First-principles data

Formula; Space group; System; Theory; Remark; Result
monoclinic In1 Sb1 Se1; No. 6; -; r2SCAN and r2SCAN+rVV10; signs depend on the cell's orientation; "r33 (ionic) -3.65 pm/V; r11 (ionic) 0.34 pm/V; r62 (ionic) -0.08 pm/V; r53 (ionic) -0.29 pm/V; r21 (ionic) 0.04 pm/V; r13 (ionic) -1.42 pm/V"
monoclinic K2 Li2 Se4 U1; No. 12; 300 K; r2SCAN+rVV10; -; "phonon thermal conductivity along the a axis 1.9 W/(m·K); lattice thermal conductivity along [010] 3.3 W/(m·K); lattice thermal conductivity along [001] 1.1 W/(m·K)"
CsErCdTe3; Cmcm; -; DFT-r2SCAN; -; "Frohlich mass (hole) 0.53 m0; electron Fröhlich mass 0.61 m0"
Au3ScO6; P-1; holes; r2SCAN + SOC; The undoped crystal's own electrons and holes change the coefficient by 10 μV/K or more up to 10¹⁸ per cm³ at 900 K, and the second set's often at heavier doping and lower temperature too. Those values hang on the gap, and on giving electrons and holes the same relaxation time. r2SCAN usually makes a gap too narrow. HSE06 gives these bands a gap of 2.52 eV; "absolute Seebeck coefficient S(T = 900 K) at doping level N = 1e+18 cm⁻³ 577 uV/K; absolute Seebeck coefficient S(T = 900 K) at doping level N = 1e+19 cm⁻³ 582 uV/K; absolute Seebeck coefficient S(T = 900 K) at doping level N = 1e+20 cm⁻³ 388 uV/K; absolute Seebeck coefficient S(T = 900 K) at doping level N = 1e+21 cm⁻³ 202 uV/K"
monoclinic Ag1 In1 O8 S2; No. 12; -; DFT-r2SCAN; without LO-TO splitting; maximum zone-center phonon frequency (no LO-TO splitting) 1273 cm⁻¹
monoclinic Cs1 H5 O6 P2; No. 15; holes; r2SCAN + SOC; The holes are so heavy that they may hop rather than move in bands, which the calculation assumes; "absolute Seebeck coefficient S(T = 600 K) at doping level N = 1e+18 cm⁻³ 795 uV/K; absolute Seebeck coefficient S(T = 600 K) at doping level N = 1e+19 cm⁻³ 597 uV/K; absolute Seebeck coefficient S(T = 600 K) at doping level N = 1e+20 cm⁻³ 398 uV/K; absolute Seebeck coefficient S(T = 600 K) at doping level N = 1e+21 cm⁻³ 200 uV/K"
hexacelsian (BaAl2Si2O8); No. 147; conduction electrons; r2SCAN + SOC; -; "absolute Seebeck coefficient S(T = 900 K) at doping level N = 1e+18 cm⁻³ -547 uV/K; absolute Seebeck coefficient S(T = 900 K) at doping level N = 1e+19 cm⁻³ -350 uV/K; absolute Seebeck coefficient S(T = 900 K) at doping level N = 1e+20 cm⁻³ -166 uV/K"
Sr2CaP2; Cmc21; -; DFT-r2SCAN; -; "powder SHG coefficient 4.53 pm/V; largest nonlinear optical coefficient d with fundamental and second harmonic polarised in the same direction 6.45 pm/V; nonlinear optical Miller delta δM 0.029 pm/V"